Calculated properties

Compound	Symmetry	Case	Method	Remark	τ_ideal (true shear stress, first peak) [GPa]
AlN	P63mc	wurtzite structure, in shear on (11-20) along [0001], other stresses relaxed	PBEsol	the same calculation in r2SCAN missed its lab check; in r2SCAN an instability sets in before the peak	24.2